Simulation summary

Compound & Space group & System & Method & Work function [eV] \\
\hline
W4Mo & I4/m & (100) surface, 10.6 Å film & HISS & 4.3 \\
IrNiSi(001) surface & #129 & film thickness 11.9 Å & DFT-LDA & 5.5 \\
ZrTiZnGa(100) surface & #119 & film thickness 4.1 Å & HSE06 hybrid DFT & 3.7 \\
Co$_{4}$Cu & - & (110)-oriented film, approximately 12 Å thick, {210} in cubic notation, with nickel replacing the outermost cobalt & HSE06 hybrid DFT & 3.8 \\